Simulation summary

| crystal | symmetry | system | functional | result | experiment |
|---|---|---|---|---|---|
| HfZrTi2Mo2N6 | Pm | +2% biaxial strain in the (001) plane, other dimensions held | r2SCAN meta-GGA | calculated band gap 0.0 eV | - |
| MgTiO3 (magnesium metatitanate) | #99 | - | DFT (PBEsol) | minimum optical phonon frequency ω_min at the Γ point (imaginary modes negative) 85.95 cm-1; orientationally averaged electronic relative permittivity εr,∞ 4.233; direction-averaged n(0) 2.057; birefringence n∥ − n⊥ relative to the optic axis -0.064 | MgTiO3 (geikielite (hexagonal), R-3): refractive index 2.19 (mean index) |